{"formula": "MgNi3", "sg": "P63/mmc", "case": "(0001) surface, 4.1 Å film", "xc": "HSE06", "remark": "doubtful: it includes the strain energy of another functional's geometry", "surface energy per unit area [J/m²]": 1.17}
{"formula": "Pt3Pd2Zn4", "sg": "P-3m1", "case": "(0001) surface, 8.0 Å film", "xc": "r2SCAN+rVV10+SOC", "remark": "doubtful: it includes the strain energy of another functional's geometry", "surface energy per unit area [J/m²]": 1.93}
{"formula": "Nb4CrN5", "sg": "I4/m, #87", "case": "(001) face, 8.6 Å slab", "xc": "SevenNet-l3i5 (machine-learned potential)", "surface energy per unit area [J/m²]": 1.06}
{"formula": "GaB2P3", "sg": "Imm2, #44", "case": "(100) face, 8.4 Å slab", "xc": "SevenNet-l3i5 (machine-learned potential)", "surface energy per unit area [J/m²]": 0.99}
{"formula": "Pt4Pd4Bi", "sg": "I4/mmm, #139", "case": "(100) face, 12.7 Å slab", "xc": "r2SCAN", "surface energy per unit area [J/m²]": 1.73}
{"formula": "K2NaScF6", "sg": "I4/m, #87", "case": "(100) face, 8.9 Å slab", "xc": "r2SCAN+D3(BJ)", "surface energy per unit area [J/m²]": 0.80}
{"formula": "NaScS2", "sg": "R-3m", "case": "(11-20) surface, 3.7 Å film", "xc": "HISS", "remark": "doubtful: it includes the strain energy of another functional's geometry", "surface energy per unit area [J/m²]": 0.63}
{"formula": "Sr3Pt4Ge2", "sg": "C2/m", "case": "(110) surface, 7.9 Å film", "xc": "PET-MAD-S 1.6 (machine-learned potential)", "surface energy per unit area [J/m²]": 0.96}
{"formula": "RuFeP4", "sg": "P2/m, #10", "case": "(110) face, 9.7 Å slab", "xc": "r2SCAN", "surface energy per unit area [J/m²]": 1.63}
{"formula": "CsKZn2As2", "sg": "P-3m1, #164", "case": "(11-20) face, 8.4 Å slab", "xc": "PBEsol", "surface energy per unit area [J/m²]": 0.43}
{"formula": "Nb4V2Mo3", "sg": "P-3m1, #164", "case": "(11-20) face, 4.5 Å slab", "xc": "HSE06", "remark": "doubtful: it includes the strain energy of another functional's geometry", "surface energy per unit area [J/m²]": 2.73}
{"formula": "TaPd2Au6", "sg": "C2/m", "case": "(100) surface, 11.7 Å film", "xc": "vdW-DF-cx", "remark": "doubtful: it includes the strain energy of another functional's geometry", "surface energy per unit area [J/m²]": 1.44}
{"formula": "RuZn4", "sg": "I4/m, #87", "case": "(110) face, 4.4 Å slab", "xc": "rev-vdW-DF2", "remark": "doubtful: it includes the strain energy of another functional's geometry", "surface energy per unit area [J/m²]": 1.22}
{"formula": "PtAu4Ag", "sg": "Cmc21, #36", "case": "(010) face, 7.4 Å slab", "xc": "r2SCAN", "remark": "doubtful: the cells may differ in a second way, such as a distortion that only some of them made, so their differences needn't come from the stated change", "surface energy per unit area [J/m²]": 1.04}
{"formula": "TiAl2", "sg": "Pmmn, #59", "case": "(010) face, 5.6 Å slab", "xc": "r2SCAN", "surface energy per unit area [J/m²]": 1.65}
{"formula": "V3W3Mo", "sg": "P-1, #2", "case": "(010) face, 12.6 Å slab", "xc": "r2SCAN", "surface energy per unit area [J/m²]": 3.56}
{"formula": "Sc2S3", "sg": "C2/c", "case": "(010) surface, 16.3 Å film", "xc": "r2SCAN", "surface energy per unit area [J/m²]": 0.52}
{"formula": "Ag3CuIn", "sg": "Pnma, #62", "case": "(100) face, 13.9 Å slab", "xc": "LDA", "remark": "doubtful: it includes the strain energy of another functional's geometry", "surface energy per unit area [J/m²]": 1.34}
{"formula": "Sr2O5I", "sg": "C2", "case": "(001) surface, 5.6 Å film", "xc": "vdW-DF2", "remark": "doubtful: it includes the strain energy of another functional's geometry", "surface energy per unit area [J/m²]": 0.63}
{"formula": "SrLa2Cu6", "sg": "P6/mmm, #191", "case": "(10-10) face, 19.1 Å slab", "xc": "HSEsol", "remark": "doubtful: it includes the strain energy of another functional's geometry", "surface energy per unit area [J/m²]": 1.18}
{"formula": "Hf6AgSb2", "sg": "P-62m, #189", "case": "(10-10) face, 13.3 Å slab", "xc": "r2SCAN", "surface energy per unit area [J/m²]": 1.74}
{"formula": "Au3Ag", "sg": "I4/mmm, #139", "case": "(100) face, 6.1 Å slab", "xc": "mBEEF", "remark": "doubtful: it includes the strain energy of another functional's geometry", "surface energy per unit area [J/m²]": 0.88}
{"formula": "Rb2CuAuCl2Br4", "sg": "I4/mmm, #139", "case": "(100) face, 3.7 Å slab", "xc": "HISS", "remark": "doubtful: it includes the strain energy of another functional's geometry", "surface energy per unit area [J/m²]": 0.10}
{"formula": "Ta4FePt", "sg": "P4/mcc, #124", "case": "(101) face, 7.9 Å slab", "xc": "HSE06", "remark": "doubtful: it includes the strain energy of another functional's geometry", "surface energy per unit area [J/m²]": 2.77}